First-principles data

At the PET-MAD-S 1.6 (machine-learned potential) level, C5Nb4Ta (Amm2, #38) shows a formation energy of -0.34 eV per atom.